Simulation summary

crystal, case, method, average H–Y bond length over 4 bonds to the defect H [Å]
cubic yttrium oxide, "hafnium–hydrogen defect pair (Hf(Y)–H(i)), charge 0, C1 symmetry", RPBE at r²SCAN's lattice, 2.311